First-principles data

a-InGaZnO4, O atom (bonded to 2 In, 1 Ga and 1 Zn; to 1 In, 1 Ga and 1 Zn without the defect; 3.60 Å from the defect) at an O vacancy holding one H (charge +1; as H on metal; the missing O was bonded to 1 In, 1 Ga and 2 Zn; nearest metals Ga at 2.0 Å, Zn at 2.2 Å, Zn at 2.4 Å, In at 3.0 Å and Ga at 3.1 Å)
functional: LAK on r2SCAN geometries
remark: such values missed their lab check; a learned potential made the glass; the sign means little, as η is near 1
electric quadrupole coupling constant C_Q of the O-17 nucleus: -2.42 MHz